| crystal | case | theory | remark | result |
|---|---|---|---|---|
| otherwise H-covered Si(001)-2×1 | band of the symmetric Si-H stretch of SiH3 bonded to Ge (one mode per cell) at the reacting site after the step Si2H6(g) → SiH3* + SiH3* (at the two atoms of one dimer (bare Si and bare Ge)), 2.4 nm² cell | DFT-PBEsol | the product may have lower forms | mean length of the stretching bonds 1.499 Å |
| surface-hydroxylated α-Al$_{2}$O$_{3}$(0001) with bridge-bonded OH at an areal density of 15.3 nm⁻² | band of the O-H stretch of hydrogen-bonded OH bonded to two Al (the lower in wavenumber of 2 such; one mode per cell) at the reacting site after the step O-H* + Hf(MeCp)2Me(OMe) → O-Hf(MeCp)2(OMe)* + CH4, simulation cell of 1.4 nm² | r2SCAN+rVV10 | the product may have lower forms | mean length of the stretching bonds 0.971 Å; Cartesian force constant between the bond's two atoms (along the bond) 42.4 eV/Å²; hydrogen-bond length from H to O 1.70 Å |
| α-cristobalite SiO2(101) with 4.9 single silanols per nm² | band of the symmetric N-C stretch of CH3 bonded to N (mixed with the rock of CH3 bonded to N; 2 modes per cell) at the reacting site after the step O-H* + HfCp(NMe2)3 → O-Hf(C5H5)(NMe2)2* + HNMe2, 1.6 nm² cell | rev-vdW-DF2 | the product may have lower forms | mean length of the stretching bonds 1.463 Å |
| otherwise H-terminated Ge(110) | band of the Si-H stretch of SiH bonded to two Cl and Ge (one mode per cell) at the reacting site after the step SiH2Cl2(g) → SiHCl2* + H* (at two bonded surface atoms (bare Ge and bare Ge)), simulation cell of 1.4 nm² | rev-vdW-DF2 | the product may have lower forms | mean length of the stretching bonds 1.488 Å |
| β-Si$_{3}$N$_{4}$(0001) (NH$_{2}$: 6.0 nm⁻², NH: 6.0 nm⁻²) | band of the symmetric N-H stretch of weakly hydrogen-bonded NH2 bonded to Si (2 modes per cell) at the reacting site after the step Mo(CO)6 → Mo(CO)5* + CO, simulation cell of 1.5 nm² | DFT-PBEsol | the product may have lower forms | mean length of the stretching bonds 1.022 Å |
| AlN(10-10), with one NH2 on each top Al and one H on each top N | band of the antisymmetric C-H stretch of CH3 bonded to N (mixed with the C-H stretch of CH3 bonded to N; the lower in wavenumber of 2 such; 5 modes per cell) at the reacting site after the step N-H* + Hf(NMe2)4 → N-Hf(NMe2)3* + HNMe2, 0.9 nm² cell | rev-vdW-DF2 | the product may have lower forms | mean length of the stretching bonds 1.114 Å |
| bare ruthenium (0001) substrate | band of the C-H stretch of CH3 bonded to N (the 5th highest in wavenumber of 5 such; one mode per cell) at the reacting site after the step Hf(NMe2)4 → Hf(NMe2)3* + NMe2*, simulation cell of 1.0 nm² | rev-vdW-DF2 | the product may have lower forms | mean length of the stretching bonds 1.121 Å |
| bare monoclinic HfO2(-111) | band of the Mo-O stretch of O bonded to Hf and Mo (the higher in wavenumber of 2 such; one mode per cell) at the reacting site after the step MoO2Cl2 → MoO2Cl* + Cl*, 1.3 nm² cell | r2SCAN+rVV10 | the product may have lower forms | mean length of the stretching bonds 1.720 Å; Cartesian force constant between the bond's two atoms (along the bond) 41.2 eV/Å² |
| bare molybdenum (110) substrate | band of the C-C stretch of CH3 bonded to C (mixed with the rock of CH3 bonded to C; skeletal bend at S bonded to C and three Mo; one mode per cell) at the reacting site after the step EtSH → SEt* + H* (EtSH dissociates at a bond to H), simulation cell of 1.1 nm² | r2SCAN+rVV10 | the product may have lower forms | mean length of the stretching bonds 1.511 Å; Cartesian force constant between the bond's two atoms (along the bond) 19.2 eV/Å²; share of the named motion in the band 43 % |